First-principles data

NaCaBiN2 (Pmmm) was studied in r2SCAN meta-GGA (remark: the magnetic order is undecided), where its magnetization M equals 0.10 μ_B/atom.
monoclinic ordered Ga₀.₂₅Al₀.₇₅N (Cm, #8) was studied in r2SCAN meta-GGA, where its magnetization M equals 0.00 μ_B/atom.
Within r²SCANh, hexagonal perovskite Ba₅Ta₄O₁₅ is found to have a magnetization M of 0.00 μ_B/atom.
Within r²SCAN+U, orthorhombic K₂NiTiO₄ (Pca2₁, #29) (remark: the magnetic order is undecided) is found to have a magnetization M of 0.00 μ_B/atom.
CsSiAsTe (P-43m) was studied in r2SCAN meta-GGA, where its magnetization M equals 0.00 μ_B/atom.
rhombohedral Ti₂Nb₂C₃N (R3̄m, #166) was studied in r2SCAN meta-GGA, where its magnetization M equals 0.00 μ_B/atom.
Within r2SCAN meta-GGA, CsWO3 (Pm-3m) (remark: the magnetic order is undecided) is found to have a magnetization M of 0.02 μ_B/atom.
TlNpO4 (P21/c) was studied in r2SCAN meta-GGA, where its magnetization M equals 0.00 μ_B/atom.